Calculated properties

Crystal & Case & Method & Electron affinity [eV] \\
\hline
WSe2 & sheet & GGA-PBE & 3.55 \\